Simulation summary

According to r2SCAN, Al1 Pd2 Zr3 [P4/mmm, #123] has a Re(ε) at 633 nm of -4.1 and an ε_2 at 633 nm of 16.

At the r2SCAN level, Al1 B4 Mg1 [Pbam, #55] shows a Re(ε) at 633 nm of 1.7 and an ε_2 at 633 nm of 13.

According to r2SCAN, Fe3 Mn1 Ta2 [R-3m, #166] has a Re(ε) at 633 nm of 1.7 and an ε_2 at 633 nm of 35.

According to r2SCAN, ScZrPd2Zn2 [P-3m1] has a Re(ε) at 633 nm of -3.6 and an ε_2 at 633 nm of 16.

At the r2SCAN level, Mg2Au6Al [P42/mnm] shows a Re(ε) at 633 nm of -22 and an ε_2 at 633 nm of 13.

At the r2SCAN level, Fe4 Ni3 Si1 [Immm, #71] shows a Re(ε) at 633 nm of -4.4 and an ε_2 at 633 nm of 23.

At the r2SCAN level, Ti1 V2 W1 [Fm-3m, #225] shows a Re(ε) at 633 nm of 3.8 and an ε_2 at 633 nm of 19.

According to r2SCAN, Ag5 Mg1 Pd6 [Cmmm, #65] has a Re(ε) at 633 nm of -5.0 and an ε_2 at 633 nm of 15.

According to r2SCAN, As3 Hf2 Sc1 [C2/m, #12] has a Re(ε) at 633 nm of 6.1 and an ε_2 at 633 nm of 10.

At the r2SCAN level, Ga1 Ge2 Mg1 Y1 [P3m1, #156] shows a Re(ε) at 633 nm of 8.7 and an ε_2 at 633 nm of 20.

According to r2SCAN, Mg1 Rh4 Si3 Y2 [P-4m2, #115] has a Re(ε) at 633 nm of -0.02 and an ε_2 at 633 nm of 16.

According to r2SCAN, Au1 N1 Sc4 Sn1 [Cmcm, #63] has a Re(ε) at 633 nm of 6.1 and an ε_2 at 633 nm of 16.

According to r2SCAN, Ag1 Ca6 Ir2 [Immm, #71] has a Re(ε) at 633 nm of -5.3 and an ε_2 at 633 nm of 14.

According to r2SCAN, Mg3Au2Al [Ibam] has a Re(ε) at 633 nm of -19 and an ε_2 at 633 nm of 12.

According to r2SCAN+rVV10, In1 Te1 Y3 [P2_1/m, #11] has a Re(ε) at 633 nm of 0.69 and an ε_2 at 633 nm of 12.

At the r2SCAN level, Ca2LaInO [P4/mmm] shows a Re(ε) at 633 nm of 4.2 and an ε_2 at 633 nm of 15.